DFT results

Ba₂AgCuP₂ (P6̄m2, #187)
functional: PBEsol
lowest zone-center optical phonon frequency (negative if imaginary): 71.33 cm^-1

HfNi2Si2 (I4/mmm), at 5 GPa
functional: PET-MAD-S 1.6 (machine-learned potential)
lowest zone-center optical phonon frequency (negative if imaginary): 155.5 cm^-1

SnSi₃ (Pmmn, #59), -2.25% biaxial strain in the (010) plane, other dimensions held
functional: PET-OMat-S (machine-learned potential)
lowest zone-center optical phonon frequency (negative if imaginary): 70.20 cm^-1

CaPdF6 (Fm-3m)
functional: SevenNet-l3i5 (machine-learned potential)
lowest zone-center optical phonon frequency (negative if imaginary): -66.65 cm^-1

In4AsPSb2 (Cm), +3.6% shear strain between [010] and [100]
functional: r²SCAN
lowest zone-center optical phonon frequency (negative if imaginary): 36.24 cm^-1

MgBi₄O₈ (P1̄, #2)
functional: r²SCAN
lowest zone-center optical phonon frequency (negative if imaginary): 48.46 cm^-1

Hf2S3Se (Pm)
functional: vdW-DF3-opt1
lowest zone-center optical phonon frequency (negative if imaginary): 57.86 cm^-1

Ga2SiSe (I-42d)
functional: PET-OMAD-S+D3(BJ) (machine-learned potential)
lowest zone-center optical phonon frequency (negative if imaginary): 70.31 cm^-1
direction-averaged lattice contribution to the thermal conductivity at room temperature: 11.61 W m-1 K-1
300 K lattice thermal conductivity (LTC) transverse to the c axis: 11.90 W m-1 K-1
κph ∥ c at room temperature: 11.04 W m-1 K-1
orientation-averaged phonon thermal conductivity at room temperature for isotopically pure material: 12.03 W m-1 K-1

ZrRh₂Li (P4/mmm, #123)
functional: HSE12s
lowest zone-center optical phonon frequency (negative if imaginary): 133.7 cm^-1

ScNi₄Pb (Cmmm, #65), on the lattice of ScNi4Ga
functional: MACE-MPA-0 (machine-learned potential)
lowest zone-center optical phonon frequency (negative if imaginary): -85.75 cm^-1

InAlP₂ (P4̄m2, #115), at 2 GPa
functional: BLYP
lowest zone-center optical phonon frequency (negative if imaginary): 60.89 cm^-1

NaScS₂ (P3̄m1, #164)
functional: vdW-DF-C09
lowest zone-center optical phonon frequency (negative if imaginary): 141.5 cm^-1